With r2SCAN+SOC, we obtain for Pt substituting for Pd (site 2 of 2) in Pd2NiAg3Sn2 in Pm (1 in 8) (remark: doubtful: it includes the strain energy of another functional's geometry) a ΔE_sub of 0.20 eV.

With GGA-PBEsol, we obtain for Rh3Cu in I4/mmm a near-Fermi-level density of states (DOS, window half-width ≈ 0.2 eV) of 1.540 states/eV per atom, a Voigt–Reuss–Hill shear modulus of 110.5 GPa, a modulus of elasticity (Hill average) of 290.1 GPa, a single-crystal elastic constant C11 of 358.4 GPa, a single-crystal elastic constant C12 of 210.2 GPa and a single-crystal elastic constant C13 of 206.5 GPa.

Calculations on a neutral Se-on-W antisite (next to 4 S and 2 Se) in W₂S₃Se in Imm2, no. 44 (24-site supercell) with r2SCAN+D3(BJ) yield an average displacement of first-nearest-neighbor atoms away from the defect site of 0.067 Å and a maximum displacement of a host atom from its unrelaxed position of 0.118 Å.

With HSE, we obtain for Cs substituting for Ba (7-fold site) in Ba₃VO₆ in Cmc2₁, no. 36 (with 16.7% cesium) a calculated ε(lowest unoccupied) − ε(highest occupied) of 2.315 eV and a maximum spin magnetic moment on a single atom of 0.754 Bohr magnetons.

Calculations on Ti₂NbMn₃ in P4/mmm, no. 123 with MVS (remark: doubtful) yield a near-Fermi-level density of states (DOS, window half-width ≈ 0.4 eV) of 1.024 states/eV per atom, a spin polarization around the Fermi energy of -29.90 % and a maximum spin magnetic moment on a single atom of 3.002 Bohr magnetons.

Calculations on Li substituting for Sn (site 1 of 7) in CdSn₇O₈ in P4mm, no. 99 (1 out of 14) with BEEF-vdW (remark: doubtful: it includes the strain energy of another functional's geometry) yield a ΔE_sub of -0.91 eV.

Calculations on Fe2Co5PtNi4 in P-1 with EAM (force field) yield a polycrystalline transverse sound velocity of 2.447 km s⁻¹ and a Debye temperature (elastic) of 365.2 K.

With HISS, we obtain for Cs₂PdH₄ in I4/mmm, no. 139 a Voigt–Reuss–Hill shear modulus of 5.30 GPa, a modulus of elasticity (Hill average) of 13.94 GPa, a single-crystal elastic constant C11 of 17.56 GPa, a single-crystal elastic constant C12 of 9.11 GPa, a single-crystal elastic constant C13 of 8.86 GPa and a single-crystal elastic constant C33 of 24.77 GPa.

Calculations on a (110)-oriented surface of MnRuNiGa in F-43m, no. 216 (thickness t = 8.3 Å) with PBEsol+DMFT yield a largest screened d-shell local moment in the paramagnetic phase of 3.832 Bohr magnetons and a largest equal-time local magnetic moment of any d shell of 3.949 Bohr magnetons.

With LC-ωPBE, we obtain for Na2MoF6 in P-31m a calculated ε(lowest unoccupied) − ε(highest occupied) of 8.538 eV and a maximum spin magnetic moment on a single atom of 1.318 Bohr magnetons.

With HSE12, we obtain for a neutral P vacancy (site 5 of 5) in Ga6AlP5As2 in Cm (42-atom cell) a calculated maximum gap around the Fermi energy of 0.794 eV, a calculated ε(lowest unoccupied) − ε(highest occupied) of 0.628 eV, a net spin magnetization integrated over the cell of 1 Bohr magnetons and a maximum spin magnetic moment on a single atom of 0.175 Bohr magnetons.

With GGA-PBEsol, we obtain for Sr₂Ti₂Sb₂OF₂ in I4/mmm, no. 139 a near-Fermi-level density of states (DOS, window half-width ≈ 0.4 eV) of 0.351 states/eV per atom.

With r2SCAN+SOC, we obtain for a (100)-oriented surface of ZrAgAl in I4mm, no. 107 (thickness t = 10.6 Å) a near-Fermi-level density of states (DOS, window half-width ≈ 0.2 eV) of 0.704 states/eV per atom.

Calculations on Hf substituting for Ta in TaIr₂Cu in P4/mmm, no. 123 (1 out of 8) with r2SCAN+SOC (remark: doubtful: it includes the strain energy of another functional's geometry) yield a ΔE_sub of -1.06 eV.

With r²SCAN, we obtain for KAgReBr₃Cl₃ in P1, no. 1 a ΔHf of -1.02 eV atom⁻¹.

Calculations on the (11-20) surface of TlTaF6 in R-3m (3.9 Å film) with r²SCAN yield a valence band maximum below the vacuum level of 8.98 eV.

With SCAN, we obtain for WVO₄ in P-42₁m, no. 113 a near-Fermi-level density of states (DOS, window half-width ≈ 0.4 eV) of 0.387 states/eV per atom.

With r2SCAN+D3(BJ)-ATM, we obtain for a neutral P vacancy (site 3 of 3) in InGa₆P₇ in R3, no. 146 (28-site supercell) a net spin magnetization integrated over the cell of 1 Bohr magnetons and a maximum spin magnetic moment on a single atom of 0.081 Bohr magnetons.

Calculations on Si substituting for As in CuZnAs in Cmc2₁, no. 36 (1 out of 8) with r²SCAN yield a ΔE_sub of 0.39 eV.

With SCAN, we obtain for a neutral Sr vacancy in SrMg₂ScAu₄ in R-3m, no. 166 (32-site supercell) a near-Fermi-level density of states (DOS, window half-width ≈ 0.4 eV) of 0.525 states/eV per atom.

Calculations on a (100)-oriented surface of In₃Al₂Sb₅ in Imm2, no. 44 (thickness t = 9.0 Å) with GGA-PBEsol yield a specific surface energy of 0.50 J m⁻².

With optB88-vdW, we obtain for AuInBi in P3m1 a near-Fermi-level density of states (DOS, window half-width ≈ 0.4 eV) of 0.408 states/eV per atom.

With r2SCAN+D3(BJ), we obtain for the (100) surface of MgSc2Au2 in P4/mbm (19.1 Å film) a WF of 3.58 eV.

With GGA-PBEsol, we obtain for a neutral Sb vacancy (site 2 of 2) in Ga₃PSb₂ in P3m1, no. 156 (24-site supercell) a near-Fermi-level density of states (DOS, window half-width ≈ 0.4 eV) of 0.169 states/eV per atom.